Simulation summary

According to r2SCAN+rVV10, PdPbAg$_{2}$Br$_{8}$ (space group P2/m) has an average partial charge on silver by Bader partitioning of 0.61 e, an average partial charge on lead by Bader partitioning of 1.20 e, an average partial charge on palladium by Bader partitioning of 0.67 e and an average partial charge on bromine by Bader partitioning of -0.39 e.
At the r²SCAN level, Al$_{2}$Ga$_{8}$NiLa$_{3}$ (space group Pmmm) shows an average partial charge on lanthanum by Bader partitioning of 1.42 e, an average partial charge on nickel by Bader partitioning of -1.70 e, an average partial charge on gallium by Bader partitioning of -0.62 e and an average partial charge on aluminum by Bader partitioning of 1.20 e.
At the r2SCAN+rVV10 level, C$_{11}$H$_{6}$ClN$_{4}$O$_{3}$Re (space group P$\bar{1}$) shows an average partial charge on rhenium by Bader partitioning of 1.54 e, an average partial charge on carbon by Bader partitioning of 0.65 e, an average partial charge on oxygen by Bader partitioning of -1.19 e, an average partial charge on nitrogen by Bader partitioning of -1.29 e, an average partial charge on hydrogen by Bader partitioning of 0.12 e and an average partial charge on chlorine by Bader partitioning of -0.68 e.
According to r²SCAN, W$_{3}$V$_{13}$ (space group Amm2) has an average partial charge on vanadium by Bader partitioning of 0.25 e and an average partial charge on tungsten by Bader partitioning of -1.08 e.
At the r²SCAN level, orthorhombic Ti$_{2}$La$_{2}$O$_{7}$ (space group Cmc2$_{1}$) shows an average partial charge on lanthanum by Bader partitioning of 2.20 e, an average partial charge on titanium by Bader partitioning of 2.30 e and an average partial charge on oxygen by Bader partitioning of -1.29 e.
At the r2SCAN+rVV10 level, Rb3Sr2USe6 (space group C2/m) shows an average partial charge on rubidium by Bader partitioning of 0.79 e, an average partial charge on strontium by Bader partitioning of 1.50 e, an average partial charge on uranium by Bader partitioning of 2.05 e and an average partial charge on selenium by Bader partitioning of -1.24 e.
At the r²SCAN level, Mo$_{2}$V$_{3}$B$_{6}$ (space group Cmmm) shows an average partial charge on vanadium by Bader partitioning of 1.22 e, an average partial charge on molybdenum by Bader partitioning of 0.60 e and an average partial charge on boron by Bader partitioning of -0.81 e.
At the r²SCAN level, CeThN2Te (space group I4mm) shows an average partial charge on cerium by Bader partitioning of 1.99 e, an average partial charge on thorium by Bader partitioning of 2.35 e, an average partial charge on nitrogen by Bader partitioning of -1.58 e and an average partial charge on tellurium by Bader partitioning of -1.19 e.
According to r²SCAN, AlAg$_{2}$Ca$_{6}$ (space group Immm) has an average partial charge on calcium by Bader partitioning of 1.19 e, an average partial charge on silver by Bader partitioning of -2.28 e and an average partial charge on aluminum by Bader partitioning of -2.60 e.
At the r²SCAN level, Tl2Zn3RhF12 (space group C2/m) shows an average partial charge on thallium by Bader partitioning of 0.90 e, an average partial charge on zinc by Bader partitioning of 1.54 e, an average partial charge on rhodium by Bader partitioning of 2.01 e and an average partial charge on fluorine by Bader partitioning of -0.70 e.
According to r2SCAN+rVV10, OsFr$_{2}$O$_{3}$ (space group P6$_{3}$/mmc) has an average partial charge on francium by Bader partitioning of 0.88 e, an average partial charge on osmium by Bader partitioning of 1.44 e and an average partial charge on oxygen by Bader partitioning of -1.07 e.
According to r²SCAN, Co$_{3}$Sc$_{2}$Si (space group R$\bar{3}$m) has an average partial charge on scandium by Bader partitioning of 1.49 e, an average partial charge on cobalt by Bader partitioning of -0.79 e and an average partial charge on silicon by Bader partitioning of -0.62 e.
According to r²SCAN, TlCd$_{3}$La$_{4}$ (space group R$\bar{3}$m) has an average partial charge on lanthanum by Bader partitioning of 1.18 e, an average partial charge on cadmium by Bader partitioning of -1.10 e and an average partial charge on thallium by Bader partitioning of -1.43 e.
At the r²SCAN level, In$_{4}$Pd$_{2}$RhCa (space group R$\bar{3}$m) shows an average partial charge on calcium by Bader partitioning of 1.40 e, an average partial charge on rhodium by Bader partitioning of -0.72 e, an average partial charge on palladium by Bader partitioning of -0.76 e and an average partial charge on indium by Bader partitioning of 0.21 e.
At the r²SCAN level, GaPt$_{2}$Ca$_{2}$ (space group C2/c) shows an average partial charge on calcium by Bader partitioning of 1.39 e, an average partial charge on platinum by Bader partitioning of -1.41 e and an average partial charge on gallium by Bader partitioning of 0.04 e.
According to r²SCAN, AgSc$_{3}$N (space group I4/mcm) has an average partial charge on scandium by Bader partitioning of 1.53 e, an average partial charge on silver by Bader partitioning of -2.56 e and an average partial charge on nitrogen by Bader partitioning of -2.04 e.
According to r²SCAN, Zr$_{4}$CoS$_{8}$ (space group C2/m) has an average partial charge on cobalt by Bader partitioning of 0.76 e, an average partial charge on zirconium by Bader partitioning of 2.09 e and an average partial charge on sulfur by Bader partitioning of -1.14 e.
According to r²SCAN, Mg2IrZn (space group Cmcm) has an average partial charge on magnesium by Bader partitioning of 1.56 e, an average partial charge on iridium by Bader partitioning of -2.93 e and an average partial charge on zinc by Bader partitioning of -0.19 e.
According to r²SCAN, Ac6UO12 (space group R-3) has an average partial charge on actinium by Bader partitioning of 2.26 e, an average partial charge on uranium by Bader partitioning of 2.94 e and an average partial charge on oxygen by Bader partitioning of -1.37 e.
According to r²SCAN, BaMgZn2Al (space group I-4m2) has an average partial charge on barium by Bader partitioning of 1.17 e, an average partial charge on magnesium by Bader partitioning of 1.34 e, an average partial charge on zinc by Bader partitioning of -1.21 e and an average partial charge on aluminum by Bader partitioning of -0.08 e.
At the r2SCAN+rVV10 level, CoTeSe (space group P3m1) shows an average partial charge on cobalt by Bader partitioning of 0.31 e, an average partial charge on tellurium by Bader partitioning of 0.06 e and an average partial charge on selenium by Bader partitioning of -0.37 e.
According to r2SCAN+U, GaNi$_{2}$O$_{4}$ (space group Fd$\bar{3}$m) has an average partial charge on nickel by Bader partitioning of 1.40 e, an average partial charge on gallium by Bader partitioning of 1.91 e and an average partial charge on oxygen by Bader partitioning of -1.18 e.
At the r²SCAN level, Pt$_{4}$PdCo$_{4}$ (space group I4/mmm) shows an average partial charge on cobalt by Bader partitioning of 0.42 e, an average partial charge on palladium by Bader partitioning of -0.03 e and an average partial charge on platinum by Bader partitioning of -0.42 e.
According to r²SCAN, GaAu$_{3}$La$_{3}$ (space group C2/m) has an average partial charge on lanthanum by Bader partitioning of 1.49 e, an average partial charge on gold by Bader partitioning of -1.42 e and an average partial charge on gallium by Bader partitioning of -0.22 e.